Simulation summary

Au9CuMn2 (P4/mmm)
functional: r2SCAN meta-GGA
Mn 3d electron count per atom (filled states): 5.4
occupied Mn 3d band centre relative to E_F: -3.83 eV
Cu 3d electron count per atom (filled states): 9.8
occupied Cu 3d band centre relative to E_F: -2.30 eV
Au 5d electron count per atom (filled states): 9.7
occupied Au 5d band centre relative to E_F: -4.78 eV